Simulation summary

r2SCAN + spin-orbit coupling predicts that Sr$_{5}$As$_{4}$ (strontium arsenide) (space group Cmce, No. 64) (remark: The undoped crystal's own electrons and holes change the coefficient by 10 μV/K or more up to 10¹⁸ per cm³ at 600 K and up to 10¹⁹ at 900 K, and the second set's often at heavier doping and lower temperature too. Those values hang on the gap, and on giving electrons and holes the same relaxation time. r2SCAN usually makes a gap too narrow. HSE06 gives these bands a gap of 1.03 eV) has a σ/τ at zero doping and T = 600 K of 0.019 ×10¹⁸ per Ω m s and a σ/τ at zero doping and T = 900 K of 0.27 ×10¹⁸ per Ω m s.
r2SCAN+U predicts that GaCrMoO$_{6}$ (gallium chromium molybdenum oxide) (space group P4$_{2}$nm, No. 102) (T = 300 K) has a κ$_{L}$,a of 9.1 W/m-K, a phonon thermal conductivity along b of 9.1 W/m-K and a lattice part of the thermal conductivity along c of 7.8 W/m-K.
DFT (r2SCAN) gives UFe2Ge2 (space group I4/mmm, No. 139) a mean onsite force constant of the uranium atoms of 123 N/m, a mean onsite force constant of the iron atoms of 114 N/m and a mean onsite force constant of the germanium atoms of 171 N/m.
r2SCAN+rVV10 gives BaGa$_{2}$GeSe$_{6}$ (space group P1, No. 1) (T = 300 K) a median MFP of heat-carrying phonons of 14 nm, a v$_{median}$ of heat-carrying phonons of 1.8 km s⁻¹ and a median phonon lifetime (heat-carrying modes) of 7.3 ps.
DFT (r2SCAN) predicts that NaSm$_{3}$GeS$_{7}$ (space group P6$_{3}$, No. 173) (T = 300 K) has a phonon thermal conductivity in the a direction inside one 100 nm grain of 1.2 W/m-K, a κ$_{L}$ along b in a single 100 nm grain of 1.2 W/m-K and a c-axis κ$_{ph}$ within one 100 nm crystallite of 1.8 W/m-K.
r2SCAN + spin-orbit coupling gives holes in LaLuO$_{3}$ (lanthanum lutetium oxide) (space group Pnma, No. 62) a thermoelectric power at 300 K and a carrier density of 1e+18 cm⁻³ of 688 μV/K, a thermoelectric power at 300 K and a carrier density of 1e+19 cm⁻³ of 491 μV/K, a thermoelectric power at 300 K and a carrier density of 1e+20 cm⁻³ of 305 μV/K and a thermoelectric power at 300 K and a carrier density of 1e+21 cm⁻³ of 153 μV/K.
r2SCAN+rVV10 gives CoN$_{2}$Se$_{2}$ (space group C2/m, No. 12) (remark: has imaginary modes; without LO-TO splitting) a maximum zone-center phonon frequency (no LO-TO splitting) of 2398 cm-1.
DFT (r2SCAN) gives Tl$_{2}$Te$_{3}$O$_{7}$ (space group P$\bar{1}$, No. 2) (T = 300 K) a median group velocity v$_{g}$ of the heat carriers in the direction of maximum thermal conductivity of 0.83 km s⁻¹ and a median relaxation time of heat-carrying phonons along the highest-κ direction of 1.1 ps.
DFT (r2SCAN) gives ordered Sn$_{0.25}$Ge$_{0.5}$Si$_{0.25}$ (space group I$\bar{4}$2d, No. 122) a highest polar LO phonon frequency of 391 cm-1.
hybrid DFT (HSE06) predicts that KBa$_{4}$Bi$_{3}$O (potassium barium bismuth oxide) (space group I4/mcm, No. 140) has a high-frequency dielectric constant of 7.58, an optical index n of 2.75, an optical anisotropy Δn of 0.035, a below-bandgap Fresnel reflectance of 0.218 and an electronic polarizability α$_{e}$ of 55.3 Å³ per formula unit.
HSE06 + spin-orbit coupling predicts that conduction-band electrons in Ca$_{2}$Zn$_{2}$P$_{3}$ (calcium zinc phosphide) (space group C2/m, No. 12) has a thermoelectric power at 900 K and a carrier density of 1e+18 cm⁻³ of -526 μV/K, a thermoelectric power at 900 K and a carrier density of 1e+19 cm⁻³ of -423 μV/K, a thermoelectric power at 900 K and a carrier density of 1e+20 cm⁻³ of -227 μV/K and a thermoelectric power at 900 K and a carrier density of 1e+21 cm⁻³ of -49 μV/K.
DFT (r2SCAN) predicts that alpha-AgVO3 (space group C2/c) has a closest V–O contact distance of 1.66 Å and a closest Ag–O contact distance of 2.21 Å.